crystal; symmetry; system; functional; remark; result
Nb2Ru3Ag; R-3m; -; LDA; -; DOS near EF (about ±0.2 eV) 1.630 states/eV per atom
zirconium titanate; P-4m2, tetragonal; -; PBEsol; doubtful; me* 0.99 m_e
Bi2Te2S; -; sheet, +2% biaxial strain in its plane; PBE+D4; -; E_vac − E_VBM 5.59 eV
Ga2AlInN2As2; P3m1, trigonal; -; WC; -; volume 17.9 Å³ per atom